DFT results

InGaS2 (P-6m2) by PBE+D3(BJ) → lattice constant a 3.733 Å, unit-cell edge length c 15.83 Å, density 4.324 g cm⁻³, average nearest-neighbor distance 2.445 Å, smallest first-neighbour distance of sulfur 2.391 Å, distance from sulfur to the furthest atom in its first coordination sphere 2.499 Å
Sr2SnTiO6 (P4/mmm, #123), at 3 GPa by LAK → calculated E_g (direct) 3.688 eV
RbAu3O2 (P-3m1, #164) by DFT-PBEsol → volume 23.6 Å^3/atom
GeBiSbTe4, two-dimensional (2D) nanosheet, -0.5% biaxial strain in its plane by HSE06@PBE (remark: doubtful) → E_vac − E_CBM 4.41 eV
BaTeF6 (Fdd2), -1% uniaxial strain along [010] by DFT-r2SCAN → E_strained − E_unstrained 0.606 meV per atom, uniaxial stress σ (positive in tension) -0.818 GPa
chalcopyrite CdSiP2, on the lattice of CdSiAs2 by DFT-PBE → orientationally averaged effective hole mass (harmonic average) 0.177 mₑ; vs observed: unstrained CdSiP2 (chalcopyrite, I-42d): hole mass = 0.7 m_e
Hf2WTiO8 (Cmm2, #35) by optB88-vdW → electronic density of states near the Fermi level (within about 0.4 eV) 0.348 states/eV per atom, spin polarization near the Fermi level 59.10 %, maximum spin magnetic moment on a single atom 1.048 μ_B
Rb3MnF6 (I4/mmm, #139) by DFT-PBEsol → maximum spin magnetic moment on a single atom 3.627 μ_B